Simulation summary

## NASICON-type lithium titanium phosphate
r²SCAN results
remark: without LO-TO splitting
highest zone-center phonon frequency: 1217 cm⁻¹

## LaCu₃O₄ (lanthanum copper oxide) in Pm3̄n, cubic
r²SCAN results
remark: without LO-TO splitting
highest zone-center phonon frequency: 562 cm⁻¹